With rSCAN, we obtain for Y$_2$CI$_2$ (R$\bar{3}$m, #166) an electron effective mass of 0.49 m_0. Calculations on Fr$_6$H$_2$Br$_3$F (Cm, #8) with DFT (PBEsol) yield a mixing enthalpy with respect to P$\bar{3}$m1 Fr$_3$HF$_2$ and P$\bar{3}$m1 Fr$_3$HBr$_2$ of 21.06 meV/atom. With vdW-DF2, we obtain for Rh substituting for Sr in Sr2SnO4 (P42/ncm) (1 in 8) a net spin magnetic moment per cell of 1 μB and a largest on-site spin moment of 0.738 μB. Calculations on beta-cobalt pyrophosphate with DFT (PBEsol) yield a mean density of states in a window of roughly ±0.4 eV centred on E$_F$ of 0.544 states/eV per atom, a spin polarization ratio near the Fermi energy of -99.58 % and a largest on-site spin moment of 2.614 μB. With HSE06 hybrid DFT, we obtain for Bi at the Sn position in stannite copper cobalt tin selenide (site fraction 1/4) (remark: doubtful: it includes the strain energy of another functional's geometry) a substitution energy E$_{sub}$ of 1.27 eV. With HSE06 hybrid DFT, we obtain for Pt substituting for Ni in ZrNiCuZn (F-43m) (1 in 8) a mean density of states in a window of roughly ±0.4 eV centred on E$_F$ of 0.559 states/eV per atom. With SOGGA, we obtain for Bi4SnSiO10 (Cm) (remark: doubtful: it includes the strain energy of another functional's geometry) a mixing enthalpy with respect to Cmc21 Bi$_2$SnO$_5$ and Cmc21 Bi$_2$SiO$_5$ of 8.471 meV/atom. Calculations on a sheet of Ta2CrS5Se (Cm) (1 layer) with r2SCAN+D3(BJ) yield a magnetization M of 0.22 μ_B/atom.